r2SCAN meta-GGA gives an In atom (bonded to 6 O at 2.13 to 2.46 Å) in indium zinc oxide (amorphous, 5 In per 1 Zn) (defect-free, quenched sample 7) (remark: such values missed their lab check, which had only other elements; a learned potential made the glass) a ¹¹⁵In NQCC (C_Q) of 187 MHz and an EFG asymmetry parameter η of 0.51.
HSE06 hybrid DFT predicts that substitutional Sn on an Ga site near the amorphous HfO2/amorphous InGa3Zn2O8 interface (2.6 Å into the amorphous InGa3Zn2O8 from interface 1, at a site bonded to 4 O) (remark: one site in one model) has a net magnetic moment (spin only) in charge state +1 of 0.00 μ_B, a nearest-neighbor distance of the Sn atom, to O, charge state +1 of 1.917 Å and an IAO charge on the tin atom (q = +1) of 1.76 e.
PBE0-D3(BJ)//ωB97X-D3(BJ) predicts that the reactant-side complex on the gas-phase abstraction pathway from Pt(CH3)2(CO)2 + O to Pt(CH2)(CH3)(CO)2 + OH (triplet) (remark: not checked against measurements) has a 298 K enthalpy referenced to the isolated reactants of -44.5 kJ mol⁻¹.
PBEsol + non-self-consistent spin-orbit coupling on rescaled r2SCAN geometries gives ZrSi2 (zirconium disilicide) in No. 63 (remark: not checked against measurements) a ballistic conductance per cross-sectional area of the bulk crystal for [001] transport at 300 K of 0.377 ×10¹⁵ S/m².
r2SCAN on HSE06 geometries gives Zr on Hf's site next to a vacancy of O in monoclinic HfO2 in P21/c (charge -1, spin 1/2, on the O site with 4 Hf at a mean 2.20 Å, about C1 symmetry, nucleus: Hf with 7 O at 2.04 to 2.25 Å, 5.74 Å from the atom with the most spin) (remark: hardly checked against measurements for such a metal; the orbital term is left out, and may be large; the isotropic part lacks core polarization) a ¹⁷⁷Hf isotropic hyperfine parameter a_iso of 16.6 MHz and a ¹⁷⁷Hf anisotropic hyperfine parameter b (A∥ = a + 2b) of -0.39 MHz.
r2SCAN ΔSCF gives an O atom (of a hydroxyl; neighbours In at 2.17 Å (which has 6 O), In at 2.21 Å (6 O), In at 2.63 Å (5 O); H at 0.972 Å; 0.97 Å from the defect) at an O vacancy with two H 2.2 and 4.7 Å away (charge +2; as one H on metal and a hydroxyl; the missing O was bonded to 2 In, 1 Ga and 1 Zn; the metals nearest to the vacant site are Zn at 2.0 Å, Ga at 2.1 Å, In at 2.5 Å, In at 2.9 Å and Ga at 3.2 Å) in amorphous In-Ga-Zn oxide (In:Ga:Zn = 1:2:1) (remark: a learned potential made the glass; without the cell's charged background, about 0.2 eV higher per unit of positive charge) an O 1s core-level shift (CLS) from the mean O binding energy in the pristine film of 1.40 eV.
RPBE predicts that ZrO2 (zirconia) in No. 29 (polar orthorhombic structure, axes b < c < a, in tension along [001], other stresses relaxed) (remark: the same calculation in r2SCAN missed its lab check; the functionals may not fail in the same way; the crystal gives way abruptly) has an ideal tensile strength (first maximum of the true stress) of 12.1 GPa.
r2SCAN on HSE06 geometries predicts that interstitial Co in alpha-Al2O3 in R-3c (charge 0, spin 1/2, about C1 symmetry, nucleus: Al with 5 O at 1.81 to 2.22 Å and 1 Co at 2.07 Å, 2.07 Å from the atom with the most spin) (remark: this charge is never the stable one) has a quadrupole coupling constant CQ(²⁷Al) of -18.6 MHz and a site spin magnetisation (Voronoi-cell integration) of -0.082 electrons.
r2SCAN meta-GGA gives an In atom (bonded to 4 O; to 5 O without the defect; 2.56 Å from the defect) at an O vacancy (charge +2; the missing O was bonded to 2 In and 2 Zn; nearest metals In at 2.1 Å, Zn at 2.2 Å, In at 2.6 Å, Zn at 2.8 Å and In at 3.4 Å) in amorphous oxide with a metal composition of In:Ga:Zn = 5:1:3 (remark: such values missed their lab check, which had only other elements; a learned potential made the glass) a ¹¹⁵In NQCC (C_Q) of 273 MHz and an EFG asymmetry parameter η of 0.62.
binary-encounter-Bethe (BEB) theory on G0W0 levels//ωB97X-D3(BJ) predicts that gaseous Nb(O)H (name: hydridooxoniobium) (remark: not checked against measurements) has a total electron impact ionisation cross-section at 8 eV of 0.0573 Å², a total electron impact ionisation cross-section at 10 eV of 0.522 Å², a total electron impact ionisation cross-section at 12 eV of 1.17 Å², a total electron impact ionisation cross-section at 15 eV of 2.52 Å², a total electron impact ionisation cross-section at 20 eV of 4.34 Å² and a total electron impact ionisation cross-section at 30 eV of 6.37 Å².
binary-encounter-Bethe (BEB) theory on G0W0 levels//ωB97X-D3(BJ) gives gaseous V(SH)2 (name: bis(sulfanyl)vanadium) (remark: not checked against measurements) a total electron-impact ionization cross section at the peak of 12.9 Å² and an energy of the electron-impact ionisation cross-section maximum of 64 eV.
PBEsol on HSE06 geometries predicts that an O vacancy (charge +2; 5.1 Å into the amorphous HfO2 from the interface; nearest its centre are Hf at 2.4 Å, O at 2.4 Å and O at 2.5 Å) in a stack of amorphous HfO2 on amorphous Al2O3 (remark: atoms' shifts narrowly missed their lab check; one small model of the interface; includes a wider rearrangement of the stack) has an initial-state ΔBE(Hf 4f) due to the defect (single atom, higher ΔBE of 2 site types 2.7 Å from defect center) of 0.23 eV, a defect-induced chemical shift of the oxygen 1s binding energy (initial state, one atom, lower-valued of 2 environments at 2.8 Å from the defect centre) of 0.36 eV, an initial-state ΔBE(O 1s) due to the defect (single atom, higher ΔBE of 2 site types 2.8 Å from defect center) of 0.42 eV, an initial-state Hf 4f binding energy shift due to the defect, for a single atom 2.8 Å from the defect centre of 0.16 eV, an initial-state O 1s binding energy shift due to the defect, for a single atom 2.9 Å from the defect centre of 0.24 eV and a defect-induced initial-state O 1s binding-energy shift averaged over 2 atoms 3.1 Å from the defect center of 0.31 eV.
DFT (PBEsol) gives perovskite BaTiO3 with Ba partly replaced by 1 La and 1 K in 8 formula units (lowest arrangement found, stress-free, space group Cm, pseudocubic axes a ≤ b ≤ c) (remark: not checked against measurements) a lattice parameter a of 3.961 Å, a b-axis lattice constant of 3.961 Å, a c-axis length of 3.976 Å, a cell volume per formula unit of 62.37 Å³, a mean octahedron–anion–octahedron bond angle of 172.4 degrees and a maximum absolute deviation of the lattice angles α, β, γ from 90° of 0.1 degrees.
transition-state theory on r2SCAN+rVV10 predicts that one P guest atom on free-standing monolayer h-BN containing a four-atom pore (one N site and its three neighbours) with 6 rim O substituents (remark: not checked against measurements; the atom probably desorbs more easily than it passes; assumes that the spin changes freely; rough, by a factor of ten or more; no tunnelling) has a decadic logarithm of the rate coefficient in s⁻¹ for surmounting the through-sheet barrier from the landing site at 25 °C of -22.1, a log10 of the pre-exponential factor in s⁻¹ for permeation through the sheet starting where the guest lands, 25 °C of 10.9, a decadic logarithm of the rate coefficient in s⁻¹ for surmounting the through-sheet barrier from the landing site at 400 °C of -3.7 and a log10 of the pre-exponential factor in s⁻¹ for permeation through the sheet starting where the guest lands, 400 °C of 10.9.
binary-encounter-Bethe (BEB) theory on G0W0 levels//ωB97X-D3(BJ) gives gaseous Ir(OAc) (name: (acetato)iridium) (remark: not checked against measurements; a ground state's spin is unsure) a total electron impact ionisation cross-section at 50 eV of 15.1 Å², a total electron impact ionisation cross-section at 70 eV of 16.0 Å², a total electron impact ionisation cross-section at 100 eV of 15.7 Å², a total electron impact ionisation cross-section at 200 eV of 12.8 Å², a total electron impact ionisation cross-section at 500 eV of 7.72 Å² and a total electron impact ionisation cross-section at 1000 eV of 4.73 Å².
LAK predicts that aluminum on hafnium's site in a stack of monoclinic HfO2(010) sandwiched between TiN(001) electrodes with 7.5 more oxygen atoms per nm² (5.8 Å from the electrode's outer plane at interface 1, in the monoclinic HfO2, at a site bonded to 7 O, 9.4×10¹³ per cm²) (remark: one site in one model; not checked against measurements) has an E_f at the electrode Fermi level, relative to fcc Al and hcp Hf of 1.93 eV.